Co₂₁Sn₂B₆ [Fm3̄m], (110) face by r2SCAN -> work function 4.45 eV